1. Ga3Pt2 (P-3m1): r2SCAN meta-GGA a 4.238 Å, unit cell dimension c 5.263 Å [experiment: a = 4.22, c = 5.17 Å (D5_13)]
2. Si2CGe (R3m): DFT-LDA a 3.377 Å, unit cell dimension c 35.56 Å